First-principles data

Q: What does transition-state theory on optB88-vdW//r2SCAN+rVV10 (no better than guessing on published processes) give for the initial uptake of RuO4 after the inhibitor HCOOH (100 Pa; a layer with a one-molecule gap in each cell wherever it stays) on adsorbate-free TiN(100) paired with non-crystalline SiO2 bearing 4.1 OH per square nanometre (precursor gas at 10 Pa) (remark: r2SCAN+rVV10 missed its lab check on sticking probabilities; first steps on ideal surfaces, not a film's selectivity; one patch of a glass that a learned potential made; the slab has a lower form; this approach missed its lab check on selectivity; uptake on SiO2 may be too low; uptake on TiN(100) may be too high)?
A: The log10 of the uptake rate ratio, TiN(100) versus SiO2, 150 °C is 4.9, the log10 of the uptake rate ratio, TiN(100) versus SiO2, 250 °C is 4.6 and the log10 of the uptake rate ratio, TiN(100) versus SiO2, 350 °C is 4.6.